pristine Cu(111) surface, reaction BCl3 → BCl2* + Cl* (dissociative adsorption), 0.88 nm² supercell by r²SCAN+rVV10 => TS bond length of the B–Cl bond that is cleaved 2.22 Å, lower bound on the imaginary frequency of the transition state 192 cm⁻¹